amorphous HfO2 with 6.7 F per nm², F atom (bonded to Xe) of intact adsorbed XeF2, coverage 0.84 per nm² | r2SCAN ΔSCF on r2SCAN+rVV10 geometries (remark: not checked against measurements; one small patch, and a learned potential made the glass; the surface is metastable, as it has a lower form; at best metastable, as a reacted form is lower; less sure, as electrons probably drifted into a level that the hole pulls down) | chemical shift ΔEb of the fluorine 1s binding energy relative to fluorine bonded to xenon in XeF2 vapour -0.47 eV | final-state relaxation contribution to the F 1s chemical shift from fluorine bonded to xenon in the free XeF2 molecule -2.24 eV